Calculated properties

AlGe9Si2 [P-1], two solute atoms far from each other | PBEsol (remark: doubtful) | pair interaction energy (negative = attractive): 0.070 eV
wurtzite-stannite CdCu2SiSe4, C-for-Se substitution (C_Se) (site 2 of 3), 1 of 16 replaced | r²SCAN+D3(BJ) (remark: doubtful) | M_tot per cell: 0.060 μB
FeLa2LiO6 [R-3], Lu-for-La substitution (Lu_La), 1 of 8 replaced | HSE06 (remark: not the ground state) | calculated largest eigenvalue gap in the neighborhood of the Fermi level: 2.677 eV | calculated highest occupied to lowest unoccupied eigenvalue gap: 2.677 eV | M_tot per cell: 12 μB | largest local magnetic moment (spin contribution): 2.707 μB
CaMg5La2 [C2/m], neutral La-on-Ca antisite, 32-atom cell | r²SCAN+rVV10 | DOS within ~0.4 eV of E_F: 0.787 states/eV per atom
Ca3BSbO3 [P63/mmc] | HSE06 | a-axis lattice constant: 5.136 Å | c: 12.81 Å
Fe2P2O7 [C2/m], Sb substituting for P, 1 in 6 | optB86b-vdW (remark: doubtful: it includes the strain energy of another functional's geometry) | substitution energy: 3.94 eV
Zn3BeTe4 [P3m1], B-for-Be substitution (B_Be), 1 of 4 replaced | HSE06 (remark: doubtful) | M_tot per cell: 0.500 μB | largest local magnetic moment (spin contribution): 0.120 μB
Pt4SSe6Te [Cm], neutral vacancy on the Se sublattice (V_Se) (site 4 of 6), pure-element reservoirs, 24-atom supercell | r²SCAN (remark: doubtful: it includes the strain energy of another functional's geometry) | formation energy: 1.65 eV
IrCo3Cr4C2 [Cm] | r²SCAN (remark: doubtful) | calculated band-gap energy: 0.00 eV
Cd3Mg2SSe4 [Cm], neutral vacancy on the Mg sublattice (V_Mg) (next to 3 S and 1 Se), pure-element reservoirs, 30-atom supercell | PBEsol | formation energy: 5.31 eV
PbCl2, (001) surface slab, roughly 9 Å in thickness, outermost Cl sites occupied by Br | rev-vdW-DF2 | valence band maximum below the vacuum level: 6.75 eV
Ba3SiCl2 [Immm] | mBEEF (remark: doubtful: the gap is so narrow that the bands may be crossed or inverted) | calculated band-gap energy: 0.13 eV
AuAsTe [Pnma], (010) surface, 9.0 Å film | mBEEF (remark: doubtful: it includes the strain energy of another functional's geometry) | surface energy: 0.17 J m⁻²
Al3Pt4La [R-3m], Zn-for-Al substitution (Zn_Al) (8-fold site), 1 of 21 replaced | HSE06 | DOS within ~0.4 eV of E_F: 0.251 states/eV per atom
chalcopyrite AlCuS2, Hg-for-Cu substitution (Hg_Cu), 10% Hg doping | HSE06 | calculated largest eigenvalue gap in the neighborhood of the Fermi level: 1.770 eV | calculated highest occupied to lowest unoccupied eigenvalue gap: 0.556 eV | M_tot per cell: 1 μB | largest local magnetic moment (spin contribution): 0.292 μB [observed: undoped AlCuS2 (chalcopyrite, I-42d): band gap 3.5 eV (298 K)]
Mo3NbSSe7 [P3m1], Cl-for-S substitution (Cl_S), 1 of 4 replaced | SCAN+rVV10 | DOS within ~0.4 eV of E_F: 0.271 states/eV per atom
AlTaTi(10-10) [P6_3/mmc], film thickness 15.8 Å | r²SCAN | nearest-neighbor distance averaged over all atoms: 2.652 Å | height difference between the highest and lowest nuclei in the film: 14.51 Å | separation of the closest pair of atoms: 2.618 Å
Ca2ZnO3 [Immm], neutral O vacancy (site 1 of 2), 30-atom cell | GW (G₀W₀@r²SCAN) | calculated highest occupied to lowest unoccupied eigenvalue gap: 2.178 eV
Co2V2O7 [C2/m], (010) surface, 8.5 Å film | PBEsol | vacuum work function: 5.83 eV
AlSc4YN6 [Pm], Pb-for-Sc substitution (Pb_Sc) (site 4 of 4), 1 of 16 replaced | MACE-MPA-0 (machine-learned potential) | substitution energy: 6.25 eV
Mn2Fe5 [P-1], (001) surface, 12.3 Å film | HSE06 | net magnetic moment μ: 3.23 μB per atom
SnTeS4 [C2/m], sheet, 1 layer | r²SCAN+D3(BJ)-ATM+SOC | electron effective mass m*: 0.42 m_e
Cr8Mo, (101) surface slab, t_film ≈ 8 Å, surface ∥ parent {310}_cubic, outermost Cr → W | r²SCAN | vacuum work function: 4.17 eV
AlGa4In3As8 [Amm2], neutral antisite Al on the In sublattice (Al_In) (site 1 of 3), calculated in a cell of 32 atoms | DD-r²SCANH | calculated largest eigenvalue gap in the neighborhood of the Fermi level: 1.069 eV | calculated highest occupied to lowest unoccupied eigenvalue gap: 1.069 eV
ScLuB2O6 [R-3] | PBEsol | average volume per atom: 10.5 A^3/atom
Ti2WNbC4 [R-3m], neutral vacancy on the Nb sublattice (V_Nb), pure-element reservoirs, 32-atom supercell | MACE-MPA-0 (machine-learned potential) | formation energy: 5.71 eV
PH4I [P4/nmm], two-dimensional structure, 3L | LDA | valence band maximum below the vacuum level: 6.81 eV
Sr5In3 [Fmmm], Cd substituting for In (site 1 of 3), 1 in 12 | r²SCAN+rVV10 | DOS within ~0.4 eV of E_F: 1.001 states/eV per atom
Al2GaAsSb2 [P3m1], Sn-for-Al substitution (Sn_Al) (site 1 of 4), 1 of 16 replaced | PBEsol (remark: doubtful: the moment doesn't fit the electron count, so bands are partly filled on this k-mesh) | M_tot per cell: 0.556 μB | largest local magnetic moment (spin contribution): 0.076 μB
K2PtH4 [P42/mnm], (100) surface, 8.3 Å film | HSE06 | calculated band-gap energy: 4.04 eV
Ti5Si2Bi [Fmmm] | LDA | DOS within ~0.4 eV of E_F: 1.069 states/eV per atom
Mg4Ag5Zn, (110) film, about 9 Å thick, with In for the outermost Mg | PBEsol | nearest-neighbor distance averaged over all atoms: 2.794 Å | vertical distance between the top and bottom atoms: 7.392 Å | separation between a replacement atom and the closest atom in the rest of the thin film: 2.807 Å